Computed values

Crystal, Space group, Functional, Result
ZrTa3C4, "I4/mmm, no. 139", HSE06 hybrid DFT, volume 11.4 Å³ per atom
Ca2FeO2F2, "I4/mmm, no. 139", PBEsol+SOC, "density of states within about 0.2 eV of the Fermi level 0.318 states/eV per atom; largest spin moment on one atom 2.878 μB; largest orbital moment on one atom, in size 0.036 μB"